DFT results

When the (010) surface of YSc2In2N5 (Immm) (9.3 Å film) is calculated with PBE, the CBM depth below vacuum is 3.03 eV.